Calculated properties

LAK on r2SCAN geometries gives a Ga atom (bonded to 4 O; 2.32 Å from the defect) at interstitial H (charge -1; as H on metal; nearest metals In at 1.9 Å, In at 1.9 Å, Ga at 2.3 Å, In at 3.2 Å and Ga at 3.3 Å) in amorphous In-Ga mixed oxide with a molar In-to-Ga ratio of 2:1 (remark: such values missed their lab check; a learned potential made the glass; usually not the lowest form at this charge; the sign means little, as η is near 1) a ⁷¹Ga quadrupolar coupling constant C_Q of 13.3 MHz.
r2SCAN predicts that a Ga atom (with a share of the trapped electrons; neighbours O at 1.85, 1.86 and 1.86 Å; nearest metal Ga at 2.41 Å; 3.45 Å from the defect) at interstitial H (charge -1; as a hydroxyl; nearest metals Ga at 2.3 Å, Zn at 2.5 Å, Ga at 2.7 Å, Zn at 2.8 Å and Ga at 2.9 Å) in amorphous Ga-Zn oxide (Ga:Zn = 2:1) (remark: such values missed their lab check; a learned potential made the glass; metals trap two of the electrons) has a ⁷¹Ga quadrupolar coupling constant C_Q of 12.5 MHz and an asymmetry parameter of the nuclear quadrupole interaction of 0.63.
r2SCAN gives a Ga atom (bonded to 5 O; to 4 O without the defect; 3.24 Å from the defect) at an O vacancy (charge 0; the missing O was bonded to 2 In, 1 Ga and 1 Zn; nearest metals In at 1.8 Å, Zn at 1.9 Å, In at 2.3 Å, Zn at 3.2 Å and Ga at 3.2 Å) in In-Ga-Zn oxide (amorphous, 1:3:2 metal atomic ratio) (remark: such values missed their lab check; a learned potential made the glass; includes a lasting rearrangement of the glass) a ⁷¹Ga quadrupolar coupling constant C_Q of 36.8 MHz and an asymmetry parameter of the nuclear quadrupole interaction of 0.22.
LAK on r2SCAN geometries gives a Ga atom (bonded to 5 O; to 4 O without the defect; 2.43 Å from the defect) at interstitial H (charge +1; as a hydroxyl; nearest metals Ga at 2.4 Å, Ga at 2.4 Å, Zn at 2.6 Å, Zn at 2.7 Å and In at 2.8 Å) in In-Ga-Zn oxide (amorphous, 1:2:1 metal atomic ratio) (remark: such values missed their lab check; a learned potential made the glass) a ⁷¹Ga quadrupolar coupling constant C_Q of 20.2 MHz.